First-principles data

According to r2SCANh, RbSc(SeO3)2 (#186) has an enthalpy of formation of -1.89 eV/atom.

According to LAK, beta-UO3 has an enthalpy of formation of -3.29 eV/atom. In experiments on UO3 (P21), the formation enthalpy is -1225 kJ/mol (β, 298 K).

According to optB88-vdW, Pb2VO2(SeO3)2Cl (#4) has an enthalpy of formation of -1.51 eV/atom.

According to MS2, C15 ZrCr2 has an enthalpy of formation of 0.14 eV/atom.

At the revTPSS level, Ag2WO4 (#34) shows an enthalpy of formation of -1.15 eV/atom. As measured, Ag2WO4 (phase not stated) has a formation enthalpy of -221.2 kcal/mol (298 K).

According to BLYP, dimorphite (As4S3) (Pnma) (remark: it relaxed far from the starting structure) has an enthalpy of formation of -0.15 eV/atom.

According to PBE, rock-salt TiC has an enthalpy of formation of -0.83 eV/atom. Experiment gives TiC (Fm-3m) a formation enthalpy of -43.9 kcal/mol (B1, 298 K).

According to LAK, Cu2Sb (P4/nmm) has an enthalpy of formation of 0.04 eV/atom. In the lab, it shows a formation enthalpy of -0.0435 eV/atom (298 K).